Simulation summary

Si₃N₄ with an overlayer of SiO₂ (model 2), N atom (bonded to 4 Si at 1.80 to 2.03 Å; 2.0 Å from the defect's centre; 5.5 Å into the amorphous Si3N4 from the other interface) at a Si dangling bond (backed by three N) (charge +1; 6.4 Å into the amorphous Si3N4 from the interface) in a stack by HSE (remark: one small model of the interface) → net charge on N from ground-state IAO population analysis -1.04 e
monoclinic-phase (001) HfO₂ on top of a-SiO₂, added N atom (bonded to 1 Si at 1.67 Å and 2 Hf at 2.10 Å; 0.3 Å into the monoclinic HfO2 from the interface) at an O vacancy with added N (charge -1; 0.3 Å into the monoclinic HfO2 from the interface) in a stack by HSE (remark: one small model of the interface) → net charge on N from ground-state IAO population analysis -1.03 e
fully strained Al₀.₂₅Ga₀.₇₅N epilayer on GaN(0001), N atom (bonded to 4 Ga at 1.93 to 1.97 Å; 3.2 Å from the defect's centre; 4.2 Å into the GaN from the interface at the Ga face (0001) of GaN) at an N vacancy (charge +1; 4.2 Å into the GaN from the interface at the Ga face (0001) of GaN) in a stack by HSE (remark: one small model of the interface; the alloy is an ordered stand-in) → net charge on N from ground-state IAO population analysis -0.84 e
SiO₂ on polar GaN surfaces, N atom (bonded to 1 Ge at 1.89 Å and 3 Ga at 1.91 to 1.98 Å; bonded to the added Ge; 1.6 Å into the GaN from the interface at the Ga face (0001) of GaN) at a Ga dangling bond (backed by three N) with Ge in place of the Ga (charge +1; spin moment 1 μB; 0.7 Å into the GaN from the interface at the Ga face (0001) of GaN) in a stack by HSE (remark: one small model of the interface) → net charge on N from ground-state IAO population analysis -0.87 e